DFT results

PbInTe (R-3m)
functional: HSE06 with spin-orbit coupling
Eg(HSE06) − Eg(HSE06+SOC): 0.00 eV
HSE06 gap w/o SOC: 0.00 eV

monoclinic SrSb2 (strontium antimonide) (P2_1/m, #11)
functional: HSE06 with spin-orbit coupling
Eg(HSE06) − Eg(HSE06+SOC): 0.00 eV

monoclinic PoTeSe (P2_1/m, #11)
functional: HSE06 with spin-orbit coupling
Eg(HSE06) − Eg(HSE06+SOC): 0.00 eV
HSE06 gap w/o SOC: 0.00 eV

rhombohedral Sb2S (R-3m, #166)
functional: HSE06 with spin-orbit coupling
Eg(HSE06) − Eg(HSE06+SOC): 0.00 eV
HSE06 gap w/o SOC: 0.00 eV

cubic Pb3CdTeSe3 (Pm-3m, #221)
functional: HSE06 with spin-orbit coupling
Eg(HSE06) − Eg(HSE06+SOC): 0.00 eV

tetragonal Si2BAs (P-42c, #112)
functional: HSE06 with spin-orbit coupling
Eg(HSE06) − Eg(HSE06+SOC): 0.00 eV

SiTeSe (P21/m)
functional: HSE06 with spin-orbit coupling
Eg(HSE06) − Eg(HSE06+SOC): 0.00 eV
HSE06 gap w/o SOC: 0.00 eV

rhombohedral Na3PbTe (sodium lead telluride) (R-3m, #166)
functional: HSE06 with spin-orbit coupling
Eg(HSE06) − Eg(HSE06+SOC): 0.00 eV
HSE06 gap w/o SOC: 0.00 eV